First-principles data

When vanadium molybdenum oxide (V₂MoO₆) [P3̄1m] (biaxial ε_∥ = +2.4%, (0001) plane) is calculated with CHGNet 0.3.0 (machine-learned potential), the energy relative to the unstrained cell is -3.525 meV/atom and the mean in-plane stress, positive in tension is 4.654 GPa.